We ran rev-vdW-DF2 on the reaction Ru(CH3CH)Cp(CO)2* → RuCp(CO)2* + CH3CH* on Ru(10-11) (remark: a lower path, on which other bonds change too, may exist) and found that its magnitude of the transition state's imaginary frequency (rigid slab) is 139 cm-1 and its zero-point correction to the forward barrier is -0.06 eV.

We ran PBE0-D3(BJ) on the gas-phase reaction SiH2(NEt2)2 + HF → SiH2F(NEt2) + HNEt2 and found that its magnitude of the transition state's imaginary frequency is 321 cm-1.